Simulation summary

* vitreous MgAl2O4, one Kr atom, at the transition state in the bottleneck of one simulation cell, centered 0.8 Å from the nearest atom of the unperturbed glass, shortest contact Kr···Al 2.43 Å: r2SCAN+rVV10 (remark: a learned potential made the glass; bonds of the glass change; a lower path may be missing) harmonic wavenumber of the guest with the glass held still (highest mode) 220 cm-1, harmonic wavenumber of the guest with the glass held still (2nd highest mode) 180 cm-1